crystal  space group  case  method  remark  E_form [eV atom⁻¹]
V2Si  I4/mmm  -  LDA  doubtful: it includes the strain energy of another functional's geometry  -0.46
Co4NiAl3  P4mm, #99  -  PBEsol  -  -0.27
CoNi3Fe2  P3m1, #156  -  PBEsol  -  0.03
Na2AuBi  Cmcm, #63  -  LDA  doubtful: it includes the strain energy of another functional's geometry  -0.37
TiMoCo4Ag2  P-4m2, #115  -  MACE-MPA-0 (machine-learned potential)  -  0.25
CaAg4P2  Cmmm, #65  -  MS2  doubtful: it includes the strain energy of another functional's geometry  -0.27
GaAlPSb  P3m1, #156  -  PET-OMAD-S (machine-learned potential)  -  -0.19
CuAgAl2Te4  Ama2, #40  -  LDA  doubtful: it includes the strain energy of another functional's geometry  -0.20
Cd3Zn3S4Se2  C2/m  -  PBEsol+D3  -  -0.67
Sr3TiGeO7  I4mm, #107  -  HSE06  -  -2.81
Cr2TiW2N5  P-6m2, #187  P-6m2 order with 0% unlike pairs  r²SCAN  doubtful: it includes the strain energy of another functional's geometry  -0.63
AuCuAgSn  Ama2, #40  -  PBEsol  -  -0.04